Simulation summary

[DFT-r2SCAN] BaCuCmO2(BO3) in P4bm: mean atomic volume = 13 Å³ per atom